Computed values

non-crystalline SiO<sub>2</sub>-P<sub>2</sub>O<sub>5</sub> (molar ratio 97.4:2.6); r2SCAN with HSE06's shift (remark: a learned potential made the glass); computed Tauc gap 7.590 eV; refractive index at 633 nm 1.464
amorphous Si75Al15Zr10 oxide; r2SCAN with HSE06's shift (remark: a learned potential made the glass); computed Tauc gap 5.900 eV; refractive index at 633 nm 1.561